First-principles data

PET-MAD (on structures that it relaxed, not DFT) run on As₂NdNiRu(112) slab (P4/nmm) finished: activation energy for dissociative chemisorption of CO(g) (ML potential energies and geometries) = 0.00 eV, dissociation barrier of adsorbed CO (MLIP, on MLIP-relaxed structures) = 2.61 eV